## SnGeSi14 (P-42m), -4.5% uniaxial strain along [100]
DFT (PBEsol) results
energy relative to the unstrained structure: 13.84 meV/atom
σ<sub>uniaxial</sub> (tensile > 0): -4.375 GPa